First-principles data

When the (11-20) face of MoNiP2 (space group P6_3/mmc) (5.0 Å thick film) is calculated with r2SCAN, the work function φ is 4.89 eV. We ran PET-MAD-S 1.6 (machine-learned potential) on rock-salt sodium fluoride (space group Fm-3m) and found that its K0 is 54 GPa. Measurements on it find a bulk modulus of 46.7 GPa (villiaumite, piston-cylinder compression).